[r²SCAN shifted to the HSE06 gap] Zn2CdO3 [Cc]: long-wavelength limit of the optical refractive index n_∞ = 2.11, ε_∞ = 4.44, 589 nm refractive index = 2.29, long-wavelength birefringence = 0.018, birefringence (λ = 589 nm) = 0.013, optical absorption edge at 1 μm⁻¹ (direct transitions only) = 1.73 eV
[r²SCAN+rVV10 shifted to the HSE06 gap] HgBaS2 [Pmc2_1]: long-wavelength limit of the optical refractive index n_∞ = 2.47, ε_∞ = 6.11, 589 nm refractive index = 2.88, long-wavelength birefringence = 0.083, birefringence (λ = 589 nm) = 0.188, optical absorption edge at 1 μm⁻¹ (direct transitions only) = 2.05 eV
[r²SCAN+rVV10 shifted to the HSE06 gap] GaInSe3 [C2/m]: long-wavelength limit of the optical refractive index n_∞ = 2.80, ε_∞ = 7.83, 589 nm refractive index = 3.29, long-wavelength birefringence = 0.226, birefringence (λ = 589 nm) = 0.569, optical absorption edge at 1 μm⁻¹ (direct transitions only) = 1.60 eV
[r²SCAN+U shifted to the HSE06 gap] Mo2LaSrO8 [I-4]: long-wavelength limit of the optical refractive index n_∞ = 2.16, ε_∞ = 4.65, 589 nm refractive index = 2.07, long-wavelength birefringence = 0.063, birefringence (λ = 589 nm) = 0.168, optical absorption edge at 1 μm⁻¹ (direct transitions only) = 1.57 eV
[r²SCAN+rVV10 shifted to the HSE06 gap] BaSrMgS3 [Pnma]: long-wavelength limit of the optical refractive index n_∞ = 2.13, ε_∞ = 4.55, 589 nm refractive index = 2.21, long-wavelength birefringence = 0.012, birefringence (λ = 589 nm) = 0.011, Abbe's number = 20
[r²SCAN+U shifted to the HSE06 gap] CrMnYO5 [P2_1/c]: long-wavelength limit of the optical refractive index n_∞ = 2.53, ε_∞ = 6.38, 589 nm refractive index = 2.79, long-wavelength birefringence = 0.321, birefringence (λ = 589 nm) = 0.908, optical absorption edge at 1 μm⁻¹ (direct transitions only) = 1.74 eV
[r²SCAN+U shifted to the HSE06 gap] MnMgTeO6 [P312]: long-wavelength limit of the optical refractive index n_∞ = 2.07, ε_∞ = 4.31, 589 nm refractive index = 2.14, long-wavelength birefringence = 0.181, birefringence (λ = 589 nm) = 0.206, Abbe's number = 22
[r²SCAN+U shifted to the HSE06 gap] RuTiFeO6 [P-31c]: long-wavelength limit of the optical refractive index n_∞ = 2.77, ε_∞ = 7.69, 589 nm refractive index = 3.17, long-wavelength birefringence = 0.155, birefringence (λ = 589 nm) = 0.141, optical absorption edge at 1 μm⁻¹ (direct transitions only) = 2.46 eV
[r²SCAN+rVV10 shifted to the HSE06 gap] CsK2AsS4 [I-42m]: long-wavelength limit of the optical refractive index n_∞ = 1.87, ε_∞ = 3.51, 589 nm refractive index = 1.93, long-wavelength birefringence = 0.019, birefringence (λ = 589 nm) = 0.020, Abbe's number = 21
[r²SCAN+U shifted to the HSE06 gap] Pd3CoNa4O8 [C2/m]: long-wavelength limit of the optical refractive index n_∞ = 2.63, ε_∞ = 6.93, 589 nm refractive index = 3.11, long-wavelength birefringence = 0.767, birefringence (λ = 589 nm) = 1.254, optical absorption edge at 1 μm⁻¹ (direct transitions only) = 1.71 eV
[r²SCAN+U shifted to the HSE06 gap] ULiCl4 [I4_1/a]: long-wavelength limit of the optical refractive index n_∞ = 1.83, ε_∞ = 3.36, 589 nm refractive index = 1.87, long-wavelength birefringence = 0.030, birefringence (λ = 589 nm) = 0.036, Abbe's number = 28
[r²SCAN+U shifted to the HSE06 gap] FeV2O6 [P1]: long-wavelength limit of the optical refractive index n_∞ = 2.19, ε_∞ = 4.79, 589 nm refractive index = 1.90, long-wavelength birefringence = 0.105, birefringence (λ = 589 nm) = 0.446, optical absorption edge at 1 μm⁻¹ (direct transitions only) = 1.46 eV
[r²SCAN+rVV10 shifted to the HSE06 gap] Ag2Sc2NpSe6 [C2/m]: long-wavelength limit of the optical refractive index n_∞ = 2.83, ε_∞ = 8.03, 589 nm refractive index = 3.38, long-wavelength birefringence = 0.187, birefringence (λ = 589 nm) = 0.467, optical absorption edge at 1 μm⁻¹ (direct transitions only) = 1.97 eV
[r²SCAN shifted to the HSE06 gap] Na2Sc2RhO6 [C2/m]: long-wavelength limit of the optical refractive index n_∞ = 2.11, ε_∞ = 4.46, 589 nm refractive index = 2.59, long-wavelength birefringence = 0.440, birefringence (λ = 589 nm) = 1.671, optical absorption edge at 1 μm⁻¹ (direct transitions only) = 2.00 eV
[r²SCAN+U shifted to the HSE06 gap] CrScTeO6 [P-31c]: long-wavelength limit of the optical refractive index n_∞ = 2.01, ε_∞ = 4.04, 589 nm refractive index = 2.05, long-wavelength birefringence = 0.096, birefringence (λ = 589 nm) = 0.104, Abbe's number = 36
[r²SCAN shifted to the HSE06 gap] Li6HO5P [F-43m]: long-wavelength limit of the optical refractive index n_∞ = 1.61, ε_∞ = 2.59, 589 nm refractive index = 1.63, Abbe's number = 35, optical absorption edge at 1 μm⁻¹ (direct transitions only) = 5.95 eV, calculated onset energy in excess of the band gap E_g = 0.17 eV
[r²SCAN shifted to the HSE06 gap] SnAmRa2O6 [Fm-3m]: long-wavelength limit of the optical refractive index n_∞ = 2.15, ε_∞ = 4.62, 589 nm refractive index = 2.33, optical absorption edge at 1 μm⁻¹ (direct transitions only) = 2.61 eV, calculated onset energy in excess of the band gap E_g = 0.35 eV, optical absorption edge at 10 μm⁻¹ (direct transitions only) = 2.64 eV
[r²SCAN shifted to the HSE06 gap] ZrLi2Na2O4 [C2/m]: long-wavelength limit of the optical refractive index n_∞ = 1.75, ε_∞ = 3.06, 589 nm refractive index = 1.78, long-wavelength birefringence = 0.109, birefringence (λ = 589 nm) = 0.119, Abbe's number = 35
[r²SCAN+rVV10 shifted to the HSE06 gap] C11H12O5 [Cc]: long-wavelength limit of the optical refractive index n_∞ = 1.67, ε_∞ = 2.79, 589 nm refractive index = 1.70, long-wavelength birefringence = 0.132, birefringence (λ = 589 nm) = 0.149, Abbe's number = 34
[r²SCAN shifted to the HSE06 gap] DyRbO2 [R-3m]: long-wavelength limit of the optical refractive index n_∞ = 1.83, ε_∞ = 3.35, 589 nm refractive index = 1.86, long-wavelength birefringence = 0.062, birefringence (λ = 589 nm) = 0.066, Abbe's number = 42
[r²SCAN+rVV10 shifted to the HSE06 gap] CsCdCmSe3 [Cmcm]: long-wavelength limit of the optical refractive index n_∞ = 2.34, ε_∞ = 5.50, 589 nm refractive index = 2.50, long-wavelength birefringence = 0.129, birefringence (λ = 589 nm) = 0.169, Abbe's number = 11
[r²SCAN+rVV10 shifted to the HSE06 gap] C6H5BKN3 [P-1]: long-wavelength limit of the optical refractive index n_∞ = 1.59, ε_∞ = 2.54, 589 nm refractive index = 1.61, long-wavelength birefringence = 0.124, birefringence (λ = 589 nm) = 0.136, Abbe's number = 40
[r²SCAN+U shifted to the HSE06 gap] Fe2Cs4O5 [C2/c]: long-wavelength limit of the optical refractive index n_∞ = 1.83, ε_∞ = 3.35, 589 nm refractive index = 1.88, long-wavelength birefringence = 0.098, birefringence (λ = 589 nm) = 0.117, Abbe's number = 23
[r²SCAN shifted to the HSE06 gap] silver chromium disulfide [R3m]: long-wavelength limit of the optical refractive index n_∞ = 2.90, ε_∞ = 8.42, 589 nm refractive index = 3.30, long-wavelength birefringence = 0.077, birefringence (λ = 589 nm) = 0.089, optical absorption edge at 1 μm⁻¹ (direct transitions only) = 2.57 eV